the reaction Hf(N(CH3)2)3(NH3)* → Hf(N(CH3)2)2(NH3)* + N(CH3)2* on Hf/N-terminated HfN(100) was studied in harmonic transition-state theory on rev-vdW-DF2 (remark: this method missed its lab check on barriers), where its log10 of the forward rate constant in s⁻¹ at 200 °C equals 7.3, its log10 of the forward rate constant in s⁻¹ at 300 °C equals 8.5, its log10 of the forward rate constant in s⁻¹ at 400 °C equals 9.3 and its base-10 logarithm of the per-site reverse rate constant in s⁻¹ at 300 °C and unit coverages equals 2.8.

Within r²SCAN, an O atom (bonded to 2 Ga and 1 Zn; 2.96 Å from the defect) at an O vacancy holding one H (charge +1; as H on metal; the missing O was bonded to 3 Ga; nearest metals Ga at 1.8 Å, Ga at 1.8 Å, Ga at 3.3 Å, Ga at 3.4 Å and Ga at 3.4 Å) in amorphous In-Ga-Zn oxide (In:Ga:Zn = 1:3:2) (remark: not checked against measurements; a learned potential made the glass; without the cell's charged background, about 0.2 eV higher per unit of positive charge; with the core hole its sign may differ) is found to have an O 1s XPS binding energy shift (initial-state approximation) referenced to the mean of all O sites in the defect-free film of 0.28 eV and an initial-state O 1s core-level shift (CLS) from the same atom's binding energy in the pristine structure of 0.12 eV.